Compound & Symmetry & System & Theory & Calculated bandgap energy [eV] \\
\hline
NaLi₂Y₃S₆ (sodium lithium yttrium sulfide) & C2/m & - & HSE & 3.1 \\
Ca4Ni4Si3Ge & R3 & on the lattice of Ca4Pt4Si3Ge & HSE & 0.0 \\
Ti₃Mo₂C₂N₃ & R3m & at 16 GPa & WC & 0.0 \\
ordered GaTe₀.₅S₀.₅ & P6₃mc & - & LDA & 0.6 \\
Ag₃HfF₇ (silver hafnium fluoride) & Cm & +1.2% uniaxial strain along [100] & HSE & 3.5 \\
Rh₆CoNiAl₈ intermetallic & I4/mmm & +3% biaxial strain in the (001) plane, other dimensions held & r²SCAN & 0.0 \\
Fe₂Ir₂Co₂GaSi & P4̄m2 & - & HSE & 0.0 \\
TlRbLa₂O₄ (thallium rubidium lanthanum oxide) & P6̄m2 & on the lattice of CsRbLa2O4 & HSE & 3.0 \\